compound	space group	system	functional	result
BiAu3La3SbPH3	R3, rhombohedral	-	r²SCAN	formation energy -0.83 eV/atom
B2 RuV	-	(111) biaxial strain, ε_∥ = -3%, ε_⊥ = 0	HISS	density of states within about 0.2 eV of the Fermi energy 0.948 states/eV per atom; average band velocity magnitude at E_F 4.852 10⁵ m/s; ΔE vs. the undeformed cell 43.02 meV/atom; mean biaxial stress (tension positive) -22.52 GPa